We ran r²SCAN on Sr2In7 intermetallic (No. 164) and found that its N_4d(EF) of Sr in states/(eV·Sr atom) is 0.42, its N_5s(EF) of In in states/(eV·In atom) is 0.087 and its N_5p(EF) of In in states/(eV·In atom) is 0.32.